Calculations on VW7N8 (space group P3m1) with DFT-PBEsol yield a mean density of states in a window of roughly ±0.4 eV centred on E_F of 0.422 states/eV per atom. Calculations on CN3Nb4 (space group Pmn21, no. 31) with DFT-PBE yield a mean density of states in a window of roughly ±0.4 eV centred on E_F of 0.317 states/eV per atom and a total energy with respect to the Pmm2-ordered phase of 0.433 meV atom⁻¹.